First-principles data

Ti6Nb3FeRu2 in #65
functional: HSE06
calculated band gap: 0.00 eV

CrFe2Al in #216
functional: r2SCAN
density: 6.257 g/cm³
mean distance to the nearest neighbour: 2.542 Å
lattice constant a: 5.871 Å
mean distance from the Cr site to its 8 nearest neighbours: 2.542 Å

NbMoAl6 in #123, -4.5% [001] uniaxial strain
functional: r2SCAN
density of states within about 0.2 eV of the Fermi level: 0.423 states/eV per atom
energy relative to the unstrained cell: 25.03 meV/atom
uniaxial stress, positive in tension: -12.06 GPa

tungsten oxytetrachloride (WOCl4) in #79
functional: rev-vdW-DF2
bulk modulus: 16 GPa

carbon dioxide (CO2) in #136
functional: HSE06+D3
density: 1.609 g/cm³
mean distance to the nearest neighbour: 1.162 Å
lattice constant c: 4.826 Å
shortest distance from C to another atom: 1.162 Å
observed: CO2 (solid, Pa-3): density = 1.56 g/cm³ (solid)

ordered Cs2Rb0.5K0.5P in #187
functional: SCAN0
calculated smallest direct gap: 1.530 eV

Gd3Al2Ge2 in #63
functional: PBE+U
lattice constant a: 4.188 Å
lattice constant b: 11.02 Å
lattice constant c: 14.04 Å

ordered In0.8Al0.2Sb0.8As0.2 in #160
functional: r2SCAN
volume: 32.7 Å³/atom

SrCd4Ge3 in #123
functional: LDA
volume: 22.3 Å³/atom

CsNa2AsSe4 in #121
functional: PET-OMat-S (machine-learned potential)
remark: without LO-TO splitting
highest zone-center phonon: 274 cm-1

C16H24B2P2 in #2, at p = 2 GPa
functional: HSE06+D3(BJ)
electron effective mass: 2.27 m_e

cubic CsHgCl3 in Pm-3m
functional: LDA
density of states within about 0.2 eV of the Fermi level: 0.147 states/eV per atom
shear modulus (Hill average): 15.49 GPa
Young's modulus (Hill average): 41.39 GPa
elastic constant C11: 76.18 GPa
elastic constant C12: 25.07 GPa
elastic constant C44: 10.94 GPa